When ordered YIn0.5Ga0.5O3 [R3] is calculated with DFT (r2SCAN), the lattice constant a is 5.515 Å, the lattice constant c is 14.62 Å, the density is 5.930 g/cm³ and the mean distance to the nearest neighbour is 2.080 Å.